With SevenNet-l3i5 (machine-learned potential), we obtain for a (100)-oriented NbNaKOF5 surface (space group P4/nmm) (8.9 Å thin film) a specific surface energy of 0.26 J m-2.

With DFT (PBEsol), we obtain for a (001)-oriented Al8In surface (space group I4/mmm) (4.0 Å thin film) a specific surface energy of 1.00 J m-2.

Calculations on a (100)-oriented Al5PSb4 surface (space group I-4) (9.5 Å thin film) with DFT (LDA) (remark: doubtful: it includes the strain energy of another functional's geometry) yield a specific surface energy of 1.02 J m-2.

With DFT (PBEsol), we obtain for a (010)-oriented SrSbO2Cl surface (space group P21/m) (6.2 Å thin film) a specific surface energy of 0.48 J m-2.

Calculations on a (100)-oriented MgBaAsF surface (space group P4/nmm) (6.5 Å thin film) with DFT (PBEsol) yield a specific surface energy of 0.82 J m-2.

Calculations on a (001)-oriented AuO surface (space group C2/c) (7.7 Å thin film) with hybrid DFT (HSE06) (remark: doubtful: it includes the strain energy of another functional's geometry) yield a specific surface energy of 1.26 J m-2.

Calculations on a (010)-oriented BiCaO2Cl surface (space group P21/m) (8.2 Å thin film) with DFT (LDA) (remark: doubtful: it includes the strain energy of another functional's geometry) yield a specific surface energy of 0.68 J m-2.

With hybrid DFT (HSE06), we obtain for a (10-10)-oriented AlMgCa surface (space group P-62m) (6.8 Å thin film) (remark: doubtful: it includes the strain energy of another functional's geometry) a specific surface energy of 0.92 J m-2.

Calculations on a (11-20)-oriented Ni2PdPt surface (space group R3m) (8.0 Å thin film) with DFT (r2SCAN) yield a specific surface energy of 1.95 J m-2.

With r²SCAN+rVV10, we obtain for the (010) surface of ScVO4 (space group P2/c) (5.2 Å film) a specific surface energy of 0.43 J m-2.

Calculations on a (11-20)-oriented KPF6 surface (space group R-3) (14.6 Å thin film) with vdW-DF-cx (remark: doubtful: it includes the strain energy of another functional's geometry) yield a specific surface energy of 0.30 J m-2.

With PBEsol+SOC, we obtain for a (001)-oriented PuSb surface (space group Fm-3m) (15.4 Å thin film) a specific surface energy of 0.78 J m-2.